At the r2SCAN with a full core hole level, an O atom (neighbours Zn at 1.84 Å (which has 4 O), In at 2.04 Å (5 O), In at 2.05 Å (5 O)) in reduced-density amorphous InGaZnO₄ (ρ = 4.75 g cm⁻³) (defect-free, quenched sample 1, 1 eV broadening, energy scale calibrated to ZnO's measured peak) (remark: such values missed their lab check; a learned potential made the glass) shows an E_peak (O K-edge XAS, peak 5 of 5) of 545.6 eV.